| Formula | Space group | Case | Functional | Remark | Result | observed |
|---|---|---|---|---|---|---|
| V2WO6 | P42/mnm | - | r2SCAN+U | without scattering by spins | lattice thermal conductivity along the a axis at 300 K from the Boltzmann transport equation with r2SCAN+U 11.53 W/m-K; κ_lat,b (300 K, BTE, r²SCAN+U) 11.53 W/m-K; r²SCAN+U Boltzmann transport lattice thermal conductivity κ_lat along [001] at 300 K 8.16 W/m-K; maximum directional κL at 300 K from the r2SCAN+U phonon Boltzmann transport equation 11.53 W/m-K; average lattice thermal conductivity of the isotopically pure crystal at 300 K (BTE, r2SCAN+U) 10.46 W/m-K | - |
| cubic PtSiS | P213, No. 198 | - | optB86b-vdW | - | volume 16.4 Å^3/atom | - |
| rhombohedral ZnSnSb2 | R32, No. 155 | - | r2SCAN meta-GGA | - | E_form 0.08 eV per atom | - |
| hexagonal HfN | P63/mmc, No. 194 | (10-12) surface | DFT (PBEsol) | - | work function Φ 3.53 eV | HfN (Fm-3m): work function 3.7 eV |
| orthorhombic LaTcO5 | Cmcm, No. 63 | - | HSE06 hybrid DFT | - | theoretical bandgap 2.96 eV | - |
| Mg2CuGa4 | P4/mmm | (111) surface | r2SCAN meta-GGA | - | specific surface energy 0.71 J m⁻² | - |
| rhombohedral TiV2N3 | R-3m, No. 166 | - | r2SCAN meta-GGA | - | volume 8.8 Å^3/atom | - |
| orthorhombic Zn7(CN2)6(OH)F | Imm2, No. 44 | - | r2SCAN meta-GGA | - | ion-clamped dielectric constant (r²SCAN) 3.30 | - |
| orthorhombic LiCuSi | Pnma, No. 62 | - | DFT (PBEsol) | - | net spin moment 0.00 Bohr magnetons per atom | - |
| tetragonal BePtS2 | P42/mmc, No. 131 | temperature: 300 | Boltzmann equation in the hybrid HSE06 | - | HSE06 lattice thermal conductivity κ_lat at 300 K, averaged over x, y and z 70.0 W/m-K; smallest eigenvalue of κ_lat (HSE06, phonon BTE, T = 300 K) 32.60 W/m-K; lattice thermal conductivity anisotropy ratio κ_max/κ_min at 300 K (BTE, HSE06) 2.72; average fractional linewidth Γ/ω at T = 300 K from the HSE06 phonon BTE 0.30 %; κC/(κP + κC) at 300 K (phonon BTE, HSE06) 0.00 % | - |
| cubic Cs4PbSi3 | P-43n, No. 218 | temperature: 300 | r2SCAN meta-GGA | - | largest principal value of the r2SCAN BTE lattice thermal conductivity tensor at 300 K 0.23 W/m-K; lattice contribution to the thermal conductivity at 300 K (directional average, single isotope per element, r2SCAN + BTE) 0.23 W/m-K; four-phonon (4ph) share of scattering among the phonons responsible for heat transport at 300 K from the Peierls–Boltzmann equation in r2SCAN 8.0 %; κ-weighted median phonon MFP (r2SCAN, BTE, 300 K) 21.1 nm; κ_lat along the a axis at 300 K from the phonon Boltzmann equation in r2SCAN 0.23 W/m-K; κph(300 K) parallel to b from the Peierls–Boltzmann equation at the r²SCAN level 0.23 W/m-K | - |
| orthorhombic Ba2WO5 | Cmc21, No. 36 | - | r2SCAN meta-GGA | without LO-TO splitting | highest-frequency Γ mode without LO–TO splitting 923 cm-1 | - |